DFT results

* AuZn5 in P-62m: WC average volume per atom 13.7 Å³ per atom
* Sb₃AsO₄F₄ in P1, #1: WC direction-averaged hole mass m_h (harmonic mean) 1.762 m₀
* barium aluminum sulfide in Cccm, #66: DD-RSH-CAM theoretical bandgap energy 5.74 eV; vs experiment: BaAl2S4 (cubic, Pa-3): band gap 4.1 eV
* Sn₂Ge₉C in P3m1, #156: GFN1-xTB (tight binding) wavenumber of the lowest-lying optical phonon at the Brillouin zone centre (negative if imaginary) -44.80 cm^-1
* GaZn₂La₃ in P4/mmm, #123: optB88-vdW DOS within ~0.2 eV of E_F 1.114 states/eV per atom
* GaAlNa₂Te₄ in I4̄2m, #121: r2SCAN+D3(BJ)-ATM wavenumber of the lowest-lying optical phonon at the Brillouin zone centre (negative if imaginary) 62.55 cm^-1
* ZnPdRhCd in F4̄3m, #216: WC ΔE_f -0.33 eV atom⁻¹
* ZrCaN₂ in R3̄m, #166, pressure: 12 GPa: hybrid DFT (HSE06) theoretical bandgap energy 1.29 eV
* AlHfSi in P6̄2m, #189: PET-OMAD-S (machine-learned potential) Hill shear modulus 62.23 GPa, E_VRH 160.4 GPa, elastic constant C11 204.2 GPa, elastic constant C12 93.44 GPa, elastic constant C13 82.94 GPa, elastic constant C33 213.0 GPa
* Ga₂RhV₅ in P4̄m2, #115: DFT (PBEsol) ΔE_f -0.38 eV atom⁻¹
* CuIrZrMg in F4̄3m, #216: hybrid DFT (HSE06) elastic constant C44 68.59 GPa, Poisson's ratio (Voigt–Reuss–Hill average) 0.352, v_L (polycrystal) 4.672 km/s, polycrystalline transverse sound velocity 2.234 km/s, elastic Debye temperature θ_D 295.0 K
* SnCoLa₃ in Pm3̄m, #221, -1.6% (111) biaxial strain: hybrid DFT (HSE06) average volume per atom 28.7 Å³ per atom
* Ga₂AgPd₂Sc in P3̄m1, #164: DFT (PBEsol) (remark: without LO-TO splitting) highest Γ-point phonon frequency 239 cm^-1
* ZnTi₂N MAX phase, +2% (0001) biaxial strain: HISS average volume per atom 13.2 Å³ per atom
* Pt2AgAu in P2/m: DFT (r2SCAN) average volume per atom 16.1 Å³ per atom
* TiPdNiGa in F-43m, on the lattice of TiPdNiAl: r2SCAN+rVV10 DOS within ~0.2 eV of E_F 0.780 states/eV per atom, Fermi-surface average of v_F 3.185 10⁵ m/s, highest spin moment of any atom 0.000 μ_B